KGa(SO4)2 (C2/m) | r²SCAN | ω_max 1300 cm^-1 | highest Γ-point LO phonon wavenumber 1299 cm^-1 | first moment of the normalized phonon density of states 494 cm^-1 | first-moment Debye temperature 948 K | largest gap in the vibrational density of states (VDOS) 299 cm^-1 | phonon zero-point energy EZP 91.9 meV per atom
CaAgP (P-62m) | r²SCAN | u_rms of Ca along c at 298 K 0.089 Å | √⟨u_⊥c²⟩ of Ca at 298 K 0.088 Å | u_rms of Ag along c at 298 K 0.121 Å | √⟨u_⊥c²⟩ of Ag at 298 K 0.105 Å | u_rms of P along c at 298 K 0.084 Å | √⟨u_⊥c²⟩ of P at 298 K 0.084 Å
tellurite (TeO2) | r2SCAN+rVV10 and r2SCAN | wavenumber of the most intense infrared band 558 cm^-1 | absolute infrared intensity of the most intense band 621 km/mol | sum of infrared (IR) band intensities 3030 km/mol | frequency of the highest polar LO mode 773 cm^-1
Ba2MgSeO6 (Fm-3m) | r²SCAN (remark: without LO-TO splitting) | highest phonon wavenumber at q = 0 (without LO–TO splitting) 669 cm^-1
AgMgGaSe3 (Cm) | r2SCAN+rVV10 | mean atomic volume 25.1 Å3/atom
Ba3Si2P4 (C2/c) | r2SCAN+rVV10 | vibrational free energy F_vib at T = 50 K 37 meV per atom | vibrational free energy F_vib at T = 100 K 33 meV per atom | vibrational free energy F_vib at T = 200 K 14 meV per atom | vibrational free energy F_vib at T = 298 K -15 meV per atom | vibrational free energy F_vib at T = 600 K -145 meV per atom | vibrational free energy F_vib at T = 1000 K -376 meV per atom
SrCo4O8 (C2/m), at T = 300 K | r2SCAN+U | lattice component of thermal conductivity (κl) 24 W m⁻¹ K⁻¹ | κ_lat without phonon-isotope scattering 24 W m⁻¹ K⁻¹ | phonon thermal conductivity for a grain size of 100 nm 17 W m⁻¹ K⁻¹ | lattice thermal diffusivity (D_lat) 10 mm²/s | volumetric heat capacity at constant volume 2.34 MJ/(m³ K) | heat-capacity-weighted anharmonic linewidth (% of frequency) 0.63
MgGaAlTe3Se (P1), at 600 K | r2SCAN+rVV10 | phonon thermal conductivity in the a direction inside one 100 nm grain 1.5 W m⁻¹ K⁻¹ | b-axis lattice thermal conductivity of a single 100 nm grain 1.5 W m⁻¹ K⁻¹ | c-axis lattice thermal conductivity of a single 100 nm grain 1.9 W m⁻¹ K⁻¹
YbO(OH) (P2_1/m) | r²SCAN | magnetization M 0.00 μB per atom
CaFeOSe (Cmc21), at 300 K | r²SCAN | lattice component of thermal conductivity (κl) 4.6 W m⁻¹ K⁻¹ | κ_lat without phonon-isotope scattering 4.7 W m⁻¹ K⁻¹ | phonon thermal conductivity for a grain size of 100 nm 3.1 W m⁻¹ K⁻¹ | lattice thermal diffusivity (D_lat) 2.4 mm²/s | volumetric heat capacity at constant volume 1.95 MJ/(m³ K) | heat-capacity-weighted anharmonic linewidth (% of frequency) 1.7
Sr2MnHfS5 (Cmc2_1) | r²SCAN | vibrational free energy F_vib at T = 50 K 33 meV per atom | vibrational free energy F_vib at T = 100 K 29 meV per atom | vibrational free energy F_vib at T = 200 K 11 meV per atom | vibrational free energy F_vib at T = 298 K -18 meV per atom | vibrational free energy F_vib at T = 600 K -150 meV per atom | vibrational free energy F_vib at T = 1000 K -384 meV per atom
ordered CdSnAs1.5P0.5 (C2), n-type carriers | r2SCAN + spin-orbit coupling (remark: The undoped crystal's own electrons and holes change the coefficient by 10 μV/K or more up to 10¹⁸ per cm³ at 600 K and up to 10¹⁸ at 900 K, and the second set's often at heavier doping and lower temperature too. Those values hang on the gap, and on giving electrons and holes the same relaxation time. r2SCAN usually makes a gap too narrow. HSE06 gives these bands a gap of 0.50 eV) | S (900 K, doping 1e+18 cm⁻³) -104 uV/K | S (900 K, doping 1e+19 cm⁻³) -102 uV/K
ZnIn2SnAs4 (I-42m), n-type carriers | HSE06 + spin-orbit coupling | S (600 K, doping 1e+18 cm⁻³) -192 uV/K | S (600 K, doping 1e+19 cm⁻³) -73 uV/K
ZnBe3Se4 (P-43m) | r²SCAN | first-neighbor distance r(Be–Se) 2.26 Å | first-neighbor distance r(Zn–Se) 2.40 Å
NiRe2O8 (C2/m) | r2SCAN+U+rVV10 | nickel phonon band centre 223 cm^-1 | rhenium phonon band centre 205 cm^-1 | oxygen phonon band centre 475 cm^-1
CaVTeO6 (P-31c) | r²SCAN | ω_max 743 cm^-1 | highest Γ-point LO phonon wavenumber 743 cm^-1 | first moment of the normalized phonon density of states 386 cm^-1 | first-moment Debye temperature 740 K | largest gap in the vibrational density of states (VDOS) 7 cm^-1 | phonon zero-point energy EZP 71.7 meV per atom
LaCrS3 (Pnma) | r²SCAN (remark: without LO-TO splitting) | highest phonon wavenumber at q = 0 (without LO–TO splitting) 372 cm^-1
MgGaMoO4 (Imma) | r2SCAN+U | √⟨u²⟩ per Cartesian component for Mg at 298 K 0.070 Å | √⟨u²⟩ per Cartesian component for Ga at 298 K 0.060 Å | √⟨u²⟩ per Cartesian component for Mo at 298 K 0.056 Å | √⟨u²⟩ per Cartesian component for O at 298 K 0.069 Å
Li2ZnGeO4 (Pmn2_1), at T = 600 K | r²SCAN | cubic anharmonicity of the forces at classical thermal amplitudes as a percentage of the harmonic term 26 | 100 × τ_4ph⁻¹/τ_total⁻¹ for heat-carrying modes 10 | tunnelling contribution as a percentage of thermal conductivity 6
BaSr3Ge2 (Pmc21) | r²SCAN | mean atomic volume 35.1 Å3/atom
HfVSi2O7 (C2) | r2SCAN+U (remark: without LO-TO splitting) | highest phonon wavenumber at q = 0 (without LO–TO splitting) 1186 cm^-1
ordered Sr0.5Ca0.5S3 (C2) | r2SCAN + spin-orbit coupling | 600 K intrinsic carrier concentration 2.9e+14 cm^-3 | 900 K intrinsic carrier concentration 4.3e+16 cm^-3
In2AlCrO6 (R3) | r2SCAN+U | √⟨u²⟩ per Cartesian component for In at 0 K 0.032 Å | √⟨u²⟩ per Cartesian component for Al at 0 K 0.043 Å | √⟨u²⟩ per Cartesian component for Cr at 0 K 0.035 Å | √⟨u²⟩ per Cartesian component for O at 0 K 0.051 Å
Li4SeO5 (C2/c) | r²SCAN | root-mean-square displacement of lithium atoms along a at 298 K 0.112 Å | rms vibrational amplitude of Li in the b direction at 298 K 0.108 Å | u_rms of Li along c at 298 K 0.108 Å | root-mean-square displacement of selenium atoms along a at 298 K 0.061 Å | rms vibrational amplitude of Se in the b direction at 298 K 0.068 Å | u_rms of Se along c at 298 K 0.067 Å